We ran DFT-r2SCAN on TiAgTlF₆ (#143) and found that its energy above the convex hull is 26 meV atom⁻¹, its cohesive energy (E_coh) is 4.43 eV/atom, its density is 5.41 g/cc and its E_form (SOC) is -2.751 eV/atom. We ran r²SCAN+rVV10 shifted to the HSE06 gap on C₃₂H₃₀N₄O₁₀ (#2) and found that its index of refraction at 589 nm along a principal axis tilted 27° from a is 1.57, its n (λ = 589 nm, E at 17° to c) is 1.91 and its refractive index at 589 nm in a direction 43° from the b axis is 2.11. When the 119Sn Mössbauer effect in Sn₂SrCs₃Br₉ (#164) is calculated with r²SCAN+rVV10, the Sn Mössbauer shift δ (w.r.t. CaSnO₃ or SnO₂) is 4.17 mm/s, the Mössbauer quadrupole splitting of tin is -0.02 mm/s, the principal EFG component Vzz at the Sn site is 0.192 ×10²¹ V/m² and the EFG asymmetry parameter η at the Sn site is 0.00. We ran DFT-r2SCAN on MoVTa₄ (#123) and found that its ωp is 5.00 eV, its RMS Fermi velocity is 3.91 ×10⁵ m/s, its λ × ρ0 is 8.44 ×10⁻¹⁶ Ω m², its minimum plasma frequency is 3.43 eV, its ωp,max is 5.62 eV and its ρ × λ (best axis) is 6.74 ×10⁻¹⁶ Ω m². We ran DFT-r2SCAN on CeNi2Ge2 (I4/mmm) and found that its ωp is 3.21 eV, its RMS Fermi velocity is 2.49 ×10⁵ m/s, its λ × ρ0 is 14.0 ×10⁻¹⁶ Ω m², its minimum plasma frequency is 3.12 eV, its ωp,max is 3.26 eV and its ρ × λ (best axis) is 13.5 ×10⁻¹⁶ Ω m². When SnMn₂PbO₆ (#146) is calculated with DFT-HSE06, the calculated smallest direct gap is 1.72 eV and the calculated band gap with SOC is 1.56 eV. We ran DFT-r2SCAN on AuAg₆ (#166) and found that its Ag 4d contribution to N(EF) in states per eV per Ag atom is 0.036 and its Au 5d contribution to N(EF) in states per eV per Au atom is 0.058. We ran r²SCAN+rVV10 on HfCu₂S₃ (#11) and found that its cell volume per atom is 19.0 Å^3/atom. We ran DFT-r2SCAN on UCa₂Rb₂O₆ (#12) and found that its energy above the convex hull is 34 meV atom⁻¹, its cohesive energy (E_coh) is 5.51 eV/atom, its density is 4.79 g/cc and its E_form (SOC) is -2.969 eV/atom. When Zn₄MgSc (#191) is calculated with DFT-r2SCAN, the principal EFG component Vzz at the Sc site is -0.72 ×10²¹ V/m², the EFG asymmetry parameter η at the Sc site is 0.00, the absolute value of eQV_zz/h at the scandium nucleus is 3.84 MHz, the highest zero-field quadrupole resonance frequency of the Sc nuclei is 0.823 MHz, the principal EFG component Vzz at the Mg site is -1.35 ×10²¹ V/m² and the EFG asymmetry parameter η at the Mg site is 0.00. We ran r²SCAN+rVV10 on CaZrBi (I4/mmm) and found that its Ca 3d contribution to N(EF) in states per eV per Ca atom is 0.37, its Zr 4d contribution to N(EF) in states per eV per Zr atom is 1.34, its Bi 6s contribution to N(EF) in states per eV per Bi atom is 0.009 and its Bi 6p contribution to N(EF) in states per eV per Bi atom is 0.096. When GaZnIrNi (#216) is calculated with DFT-r2SCAN, the real part of the dielectric constant at a wavelength of 633 nm is -2.2 and the imaginary dielectric function ε2(633 nm) is 17.